Simulation summary

- the aqueous cleavage of the Ge-H bond of GeH2(GeH3)-H (a cluster model of germanium) by OH⁻ with N(CH3)4⁺, 3 further explicit waters, etchant at 1 mol/L, its parts already together, an alternative to the lowest path found, direct path with no adduct: PBE0-D3(BJ)/SMD//B3LYP-D4 (remark: this method missed its lab check; ωB97M-V's barriers for Ge and SiGe are far above those from measured etch rates) maximum Gibbs energy rise from the reactants or any minimum to a later transition state at 25 °C 119.9 kJ/mol